At the G0W0@r²SCAN level, In₂Si₂O₇ (C2/m, No. 12) shows a computed G₀W₀ quasiparticle band gap of 5.71 eV. According to G0W0@r²SCAN, CaBiO₃ (R3, No. 146) has a computed G₀W₀ quasiparticle band gap of 3.26 eV.